{"compound": "Fe₁₉Si₁₂O₄₈", "space_group": "P1̄", "system": "(100) surface plane", "method": "DFT (r2SCAN)", "γ_surf [J m⁻²]": 1.0}
{"compound": "In₂BiP", "space_group": "I4̄2d", "system": "(102) surface plane", "method": "DFT (r2SCAN)", "γ_surf [J m⁻²]": 0.5}
{"compound": "HfAl", "space_group": "Pnma", "system": "(101) surface plane", "method": "DFT (r2SCAN)", "γ_surf [J m⁻²]": 1.9}
{"compound": "Fe₅Ni₄", "space_group": "I4/mmm", "system": "(100) surface plane", "method": "DFT (r2SCAN)", "γ_surf [J m⁻²]": 2.4}